Calculations on S4 Sb2 Sr1 (Cmcm, orthorhombic) with r²SCAN+rVV10 yield an electron density of states mass of 0.26 m_e, an effective density of conduction states at 300 K of 3.4e+18 per cm³, a distance to the next conduction band of 0.12 eV, a hole mass of 0.38 m_e, a hole density of states mass of 0.40 m_e and an effective density of valence states at 300 K of 6.5e+18 per cm³.